1. BiRe2O6 [C2/c, No. 15], (501) surface: r2SCAN meta-GGA surface energy σ 1.32 J m⁻²
2. NaFe2Mo2O8(OH)·H2O [Cm, No. 8], (11-2) surface: r2SCAN meta-GGA surface energy σ 0.48 J m⁻²
3. Pt4Au5 [I4/mmm, No. 139], (110) surface: r2SCAN+rVV10 surface energy σ 1.80 J m⁻²
4. NaHgF3 [Pnma, No. 62], (100) surface: r2SCAN+rVV10 (remark: perhaps lowered by a distortion) surface energy σ 0.51 J m⁻²
5. β-ZrSi [Cmcm, No. 63], (101) surface: r2SCAN meta-GGA surface energy σ 1.63 J m⁻²
6. ScHf3Co8 [R3m, No. 160], (10-11) surface: r2SCAN meta-GGA surface energy σ 2.40 J m⁻²
7. GaMo4Te4Se4 [F-43m, No. 216], (511) surface: r2SCAN meta-GGA surface energy σ 0.46 J m⁻²
8. Ba2Ga3Sn [Pmm2, No. 25], (012) surface: r2SCAN meta-GGA surface energy σ 0.63 J m⁻²
9. NiZn4 [P213], (110) surface, no spin: r2SCAN meta-GGA surface energy σ 1.34 J m⁻²
10. ScNbSi [Pnma, No. 62], (101) surface: r2SCAN meta-GGA surface energy σ 1.65 J m⁻²
11. Ho2Ir2Si [C2/c, No. 15], (111) surface: r2SCAN meta-GGA surface energy σ 1.57 J m⁻²
12. SrGa2S4 [Fddd, No. 70], (011) surface: r2SCAN meta-GGA surface energy σ 0.48 J m⁻²